{"formula": "YPd2Ge", "sg": "Pnma", "case": "r2SCAN structure, axes c < b < a", "xc": "HSE06 + Boltzmann transport with a constant mean free path", "remark": "the same calculation in r2SCAN missed its lab check; so anisotropic that a polycrystal's value can lie far from the mean", "apparent carrier density from the size of the mean Hall coefficient at 295 K [×10²² cm⁻³]": 1.58, "Hall mobility at 295 K per nm of mean free path [cm²/(V s)]": 1.13}
{"formula": "C15 Al2Ca", "case": "cell and coordinates from the r²SCAN meta-GGA", "xc": "PBEsol + Boltzmann transport with a constant mean free path", "remark": "the same calculation in r2SCAN missed its lab check", "apparent carrier density from the size of the mean Hall coefficient at 295 K [×10²² cm⁻³]": 1.99, "Hall mobility at 295 K per nm of mean free path [cm²/(V s)]": 2.75}